DFT results

otherwise H-covered 4H-SiC(0001), reaction H(g) + SiH3* → SiH2* + H2(g) (abstraction by a radical) at a surface Si atom, a neighbouring Si bears H, 0.98 nm² cell; HSE06-D3(BJ)//r2SCAN+rVV10 (remark: r2SCAN+rVV10 missed its lab check on barriers; no saddle was found); energetic span of the reaction path, desorption included (largest rise from any state to a later one): 0.06 eV
iridium (Ir) (Fm-3m, no. 225), Ar–vacancy complex, p(Ar) = 1 bar, vacancies in thermal equilibrium, compound formation neglected; r2SCAN+rVV10 on rescaled r2SCAN geometries (remark: not checked against measurements); log10 of the equilibrium concentration of dissolved Ar in atoms per host atom at 100 °C: -121.1; log10 of the equilibrium concentration of dissolved Ar in atoms per host atom at 400 °C: -70.0; log10 of the equilibrium concentration of dissolved Ar in atoms per host atom at 800 °C: -46.3
zinc-blende GaAs (F-43m), B on Ga's site next to O on As's site, charge 0, spin 1/2, about C3v symmetry, nucleus: Ga with 4 As at 2.45 to 2.47 Å, 3.61 Å from the atom with the most spin, mean of 3 alike; DD-PBE0 on HSE06 geometries (remark: this charge is never the stable one); ∫(ρ↑ − ρ↓) dV over the atom's Voronoi cell: 0.038 electrons
amorphous InGaZnO_x (In/Ga/Zn molar ratio 1/4/1), O atom (neighbours Ga at 1.85 Å (which has 4 O), Ga at 1.91 Å (4 O), Ga at 2.05 Å (4 O); 2.38 Å from the defect) at an O vacancy holding two H (charge 0; as two H on metals; the missing O was bonded to 3 Ga and 1 Zn; nearest metals Ga at 1.7 Å, Ga at 2.0 Å, Ga at 2.4 Å, Zn at 2.7 Å and Ga at 3.5 Å); r2SCAN (remark: such values missed their lab check; a learned potential made the glass); NQCC C_Q for ¹⁷O: 6.31 MHz; quadrupolar asymmetry parameter η_Q: 0.59
a 6-atom Mg cluster on bare TiC(100), lowest form found, unreacted with the surface; PBEsol (remark: the same calculation in r2SCAN+rVV10 missed its lab check; a larger cell may hold a lower, longer shape); cluster binding energy per atom vs. separated adatoms on the surface (positive = bound): 0.69 eV; energy to remove one atom from the cluster as an isolated adatom: 1.08 eV; energy per atom relative to the bulk metal: 0.05 eV; E_b/n relative to isolated gas-phase atoms (positive = bound): 1.67 eV; energy to split into supported clusters of 4 and 2 atoms: 1.03 eV; energy to split into supported clusters of 3 and 3 atoms: 1.28 eV
clean (0001) surface of cobalt, C atom (bonded to 3 H and Al) of intact adsorbed AlMe2Cl, adsorbate coverage of 1.19 per nm²; r2SCAN on r2SCAN+rVV10 geometries (remark: partly dissociated, with a bond stretched by over 18%; at best metastable, as a reacted form is lower); net Bader charge of the carbon atom in the ground state: -0.76 e
transition state 1 of aqueous acid hydrolysis by H3O⁺ cleaving the Si-O bond of Si(OSiH3)F2-OSiH3, modelling SiO2, no further explicit waters, etchant at 1 mol/L, associative path; at this point: Si-O forms and H transfer; ωB97M-V/SMD//B3LYP-D4; Wiberg bond order between the central Si and the leaving O: 0.55; intrinsic atomic orbital partial charge on the central silicon atom: 2.06 e; net atomic charge of the leaving O from IAO population analysis: -0.80 e; Wiberg index for the partially formed Si-O bond: 0.20
niobium disilicide (NbSi2) (P6_222, no. 180), rhodium replacing niobium; optB86b-vdW on r2SCAN geometries (remark: not checked against measurements); solution energy of Rh relative to bulk Rh and bulk Nb: 0.97 eV
otherwise adsorbate-free InP(110) surface, reaction SH* → S* + H* (decomposition of an adsorbed fragment; the group's H moves to a surface P atom that is three or more bonds from its site, and its S atom bonds to a surface In atom that is two bonds from its site) at two bonded surface atoms (In-SH and P-H), surface supercell of 1.47 nm²; r2SCAN+rVV10 (remark: not checked against measurements); E_rxn: 0.48 eV; ΔE to the best-site product found: 0.40 eV
interstitial Ga near the interface of amorphous Al2O3 on amorphous InGa3Zn2O8, 2.3 Å into the amorphous InGa3Zn2O8 from interface 1, bonded to 4 O at charge +3; HSE06 (remark: one site in one model); total spin moment in charge state +3: 0.00 μ_B; shortest bond length of the Ga atom, to O, charge state +3: 1.830 Å; IAO charge on the gallium atom (q = +3): 1.05 e
clean (111) surface of copper, C atom (bonded to 2 H, C and S) of intact adsorbed HexSH, adsorbate coverage of 0.67 per nm²; r2SCAN ΔSCF on r2SCAN+rVV10 geometries (remark: its lab check passed, but had no case like this); BE(C 1s) relative to the Fermi edge with single-line experimental calibration: 285.40 eV
a free-standing (0001) film of 6 cation layers cut from wurtzite (P63mc) ZnO, 2×2 cell, with 1 × (NH2⁻ added on the positive face and H⁺ added on the negative face) per 36 Å² cell; r2SCAN+rVV10 (remark: not checked against measurements; unsure, as the film's gap is nearly or fully closed in r2SCAN+rVV10; includes the effect of the field from its faces' net charge; the bare film is only metastable); reaction energy ΔE per +/− charge pair deposited on the surfaces of the adsorbate-free slab, with NH3 as reactant (negative if downhill): -3.425 eV
boron arsenide (BAs) (F-43m, no. 216), under uniaxial compression along [110], all other stress components relaxed; r2SCAN; transverse strain ε_⊥ orthogonal to [001] and the load under an applied compressive strain of 0.8%: 0.0 %; transverse strain ε_⊥ orthogonal to [001] and the load under an applied compressive strain of 2%: 0.0 %; transverse strain ε_⊥ orthogonal to [001] and the load under an applied compressive strain of 4%: 0.1 %; transverse strain ε_⊥ orthogonal to [001] and the load under an applied compressive strain of 6%: 0.1 %; transverse strain ε_⊥ orthogonal to [001] and the load under an applied compressive strain of 8%: 0.2 %; transverse strain ε_⊥ orthogonal to [001] and the load under an applied compressive strain of 10%: 0.1 %
TiO2 with an amorphous structure, reaction Ti-O + CH3OH → Ti-OCH3 + H-O of one molecule with one Ti-O bond, averaged over 3 representative bonds; r2SCAN+rVV10 (remark: this method missed its lab check on reaction energies; a learned potential made the glass; the search is unsure in glasses with a metal; at some sites the attacked bond doesn't fully break); reaction energy ΔE referenced to the isolated molecule and the bare glass, negative if favorable: 2.56 eV
gaseous Cu(acac)(thf), name: (acetylacetonato)(tetrahydrofuran)copper; r2SCAN-D4//ωB97X-D3(BJ) (remark: not checked against measurements; the double hybrid and the other functionals disagree); ionisation energy (vertical): 6.41 eV
gas-phase abstraction Rh(EtCp)(CO)2 + O → Rh(cyclo[C(CH2CH2)CHCHCHCH])(CO)2 + OH; ωB97X-D3(BJ); internuclear separation of the reacting C–H bond in the first reactant: 1.10 Å; C-H Mayer BO (reacting bond, reactant 1): 0.97; Hirshfeld charge of Rh in the first reactant: 0.21 e; q_Hirshfeld(C) at the reaction site in the first reactant: -0.12 e